Simulation summary

We ran the RPA on formation and cohesion (on r²SCAN's orbitals) on Ca4AsBr5 in Cmmm, No. 65 and found that its cohesive energy by the RPA is 3.57 eV per atom. When Be3ZnTe4 in P-43m, No. 215 is calculated with G₀W₀@r²SCAN (with r²SCAN's spin-orbit coupling added), the calculated least direct gap by G0W0 with spin-orbit coupling is 2.87 eV and the calculated excess of the least direct gap over the band gap by G0W0 with spin-orbit coupling is 0.00 eV. When La2Mo3O12 (lanthanum(III) molybdate) in C2/c, No. 15 is calculated with r²SCAN+U, the bulk modulus is 59 GPa. When Cu3Tm2KSe5 in Cmcm, No. 63 is calculated with r²SCAN+rVV10, the shear modulus is 33 GPa and the Young's modulus is 84 GPa. We ran r²SCAN+U on NiMgGe2O6 in R3, No. 146 and found that its density is 5.57 g/cm³ and its energy above competing phases is 16 meV/atom. We ran r²SCAN+U on FeMnLiO4 in Imma, No. 74 and found that its density is 4.26 g/cm³ and its energy above competing phases is 19 meV/atom. When Ho2S3 (holmium(III) sulfide) in Pnma, No. 62 is calculated with HSE06+D3 (remark: 4f levels left out), the calculated least direct gap is 1.17 eV. When Ho2S3 (monoclinic, P21/m) is measured, the band gap is 2.58 eV. We ran HSE06 on Si2N3H (silicon nitride imide) in Cmc2_1, No. 36 and found that its calculated least direct gap is 6.77 eV.